Simulation summary

Within r²SCAN ΔSCF, an O atom (neighbours Ga at 1.86 Å (which has 4 O), Zn at 1.93 Å (4 O), In at 2.05 Å (5 O)) in low-density a-InGaZnO4 (ρ = 5.53 g/cm³) (non-defective cell, melt-quench realization 3) (remark: not checked against measurements; a learned potential made the glass) is found to have a core-electron binding energy shift ΔCEBE of O 1s from the O mean in the defect-free film of -0.13 eV.